Calculated properties

When the boron nitride(100) surface (F-43m, cubic) (slab thickness 18.0 Å, stepped cleavage surface, lateral cell dimensions 5.11 × 5.11 Å, B at depth 1.48 Å from the uppermost atom) is calculated with DFT-r2SCAN (remark: may depend on the slab's thickness), the partial charge from Bader analysis is 2.23 e and the shortest boron-nitrogen distance is 1.445 Å.
We ran DFT-r2SCAN on the tantalum trialuminide(101) surface (I4/mmm, tetragonal) (D022 structure, stepped termination, 17.5 Å slab, in-plane cell a = 5.04 Å, b = 7.40 Å, γ = 73°, Ta site 1.65 Å beneath the outermost atom) (remark: r2SCAN probably overstates the clean faces' magnetism) and found that its partial charge from Bader analysis is -0.98 e, its shortest tantalum-aluminum distance is 2.672 Å and its site-resolved magnetic moment is 0.19 μ_B.
When the aluminium nitride(0001) surface (P6_3mc, hexagonal) (19.9 Å wurtzite slab, stepped cleavage, 6.21 × 6.21 Å periodic cell, inter-vector angle 60°, outermost Al of one of the two surfaces) is calculated with DFT-r2SCAN (remark: may depend on the slab's thickness), the partial charge from Bader analysis is 2.17 e and the shortest aluminum-nitrogen distance is 1.862 Å.
When the (100) surface of Ti2N (P42/mnm) (anti-rutile-type structure, 19.7 Å slab, with a stepped cut in a cell of 3.02 × 9.87 Å, on one of the slab's two faces, for the Ti atom 2.38 Å below the outermost atom) is calculated with DFT-r2SCAN (remark: r2SCAN probably overstates the clean faces' magnetism), the partial charge from Bader analysis is 0.95 e, the shortest titanium-nitrogen distance is 2.086 Å and the site-resolved magnetic moment is 0.08 μ_B.